DFT results

With LDA (VWN), we obtain for barium strontium magnesium silicide (BaSrMg2Si2) in P4mm an electronic DOS in a window of about ±0.2 eV centered on the Fermi energy of 0.106 states/eV per atom.

With DFT-HSE06, we obtain for D019 Fe3Ga (↑↑↓) a net magnetization of 0.6 μ_B/atom.